Ti2NbSi6 [P6222] by r2SCAN => elastic shear modulus 142 GPa, E 330 GPa
tetragonal Fe3B2 [No. 127] by r2SCAN => elastic shear modulus 159 GPa, E 389 GPa